First-principles data

Mo in place of one N atom in the top plane of the TiN(100) surface, Mo moves off-site on relaxation | BEEF-vdW on rescaled rev-vdW-DF2 geometries (remark: the same calculation in rev-vdW-DF2 missed its lab check on pure metals) | substitution energy (Mo taken from solid Mo, N returned to gaseous NH3 minus 3/2 H2): 4.76 eV | ΔE_seg (this site minus the equivalent site at 4.3 Å depth): -4.75 eV
OH⁻-mediated Si–Ge bond scission in the SiGe model cluster SiH2(GeH3)-GeH3 in water, 3 extra explicit H2O, [etchant] = 1 M, associative pathway | r2SCAN-D4/SMD//B3LYP-D4 (remark: this method missed its lab check) | free energy of the pre-reaction complex with respect to the isolated reactants at 25 °C: 28.8 kJ mol⁻¹ | activation free energy from the separated reactants to the first transition state (Si–O bond formation) at 25 °C: 51.5 kJ mol⁻¹ | Gibbs free energy of the first intermediate (adduct) relative to the separated reactants at 25 °C: 25.9 kJ mol⁻¹ | ΔG of the second intermediate vs. separated reactants (bond broken, new group bound to the center, 25 °C): 18.3 kJ mol⁻¹ | relative Gibbs energy of the third transition state (hydrogen transfer, 25 °C, separated reactants = 0): 13.7 kJ mol⁻¹ | relative free energy of the product complex (PC) at 25 °C, with the sum of the isolated reactants set to zero: -54.1 kJ mol⁻¹
elementary step HCHO* + * → CH2* + O* on Mo(111) | rev-vdW-DF2 | d(C–O) at the transition state for the bond being cleaved: 2.01 Å | ν_imag of the transition state (magnitude, slab frozen): 390 cm-1 | net adsorbate charge at the transition state from Bader analysis: -1.24 e | zero-point energy correction to the forward activation energy: -0.07 eV
gas-phase dissociative ionization e⁻ + InMe(OiPr) → In(OiPr) + CH3⁺ + 2 e⁻ | r2SCAN-D4//ωB97X-D3(BJ) (remark: not checked against measurements) | 0 K thermochemical limit for the reaction: 10.80 eV
amorphous In-Zn-O with In:Zn = 1:1, O atom (bonded to 4 In; 2.54 Å from the defect) at an O vacancy holding two H (charge +2; as one H on metal and a hydroxyl; the missing O was bonded to 3 In and 1 Zn; nearest metals Zn at 1.9 Å, In at 2.2 Å, In at 2.2 Å, In at 2.7 Å and Zn at 3.3 Å) | r2SCAN (remark: not checked against measurements; a learned potential made the glass; the structure isn't a minimum in HSE06; without the cell's charged background, about 0.2 eV higher per unit of positive charge; with the core hole its sign may differ) | initial-state O 1s core-level binding energy shift relative to the O average in the defect-free film: 0.62 eV | ΔEB(O 1s, initial state) with respect to the same site in the defect-free cell: 0.28 eV
an extra B atom in amorphous Ta2N, in one cell, at the highest saddle of the easiest endless path, with nearby atoms N 1.55, Ta 2.19, Ta 2.20, Ta 2.31, Ta 2.33, Ta 2.34, Ta 2.77 Å away, without zero-point energy | RPBE on rescaled r2SCAN geometries (remark: not checked against measurements; an unconverged hop may be higher; for H in metallic glasses such barriers are mostly above the measured ones; a learned potential made the glass) | activation energy of permeation (per atom, from α-rhombohedral B): 1.53 eV | activation energy for diffusion Qd: 2.54 eV
reaction of [Fe(H2O)6]³⁺ with C4H4NO2⁻ in water to give [Fe(C4H5NO2)(OH)(H2O)4]²⁺ and H2O, ligand, in any protonation state: succinimidate | r2SCAN-D4/SMD//B3LYP-D4 with no outer waters (remark: the same calculation in ωB97M-V/SMD missed its lab check; the method's mean absolute error on like measurements is 8.8 log units) | decadic logarithm of the complexation constant at 25 °C: 20.7
clean Co(0001), surface Co atom (bonded to 9 Co, and to O of the adsorbate; 0.1 Å above the adsorbate-free surface's top heavy atom; one of 2 alike) beside intact adsorbed acetylacetone (enol), coverage = 1.19/nm2 | r2SCAN ΔSCF on r2SCAN+rVV10 geometries (remark: its lab check passed, but had no case like this; its calibration, in a metal, may not carry over; about the mean of a spin-split line) | Co 2p3/2 binding energy (referenced to the Fermi level, calibrated to one measured line): 778.29 eV